According to PBEsol on HSE06 geometries, a native Zn interstitial adjacent to a N substitutional on O in wurtzite ZnO (charge +2, spin 1/2, about C1 symmetry, nucleus: Zn with 3 O at 1.88 to 2.04 Å, 1 N at 2.04 Å and 1 Zn at 2.51 Å, 2.04 Å from the atom with the most spin) (remark: the isotropic part lacks core polarization) has a ⁶⁷Zn Fermi contact parameter a of -11.7 MHz and an axial component (A∥ − A$_{iso}$)/2 of the ⁶⁷Zn hyperfine tensor of 1.91 MHz.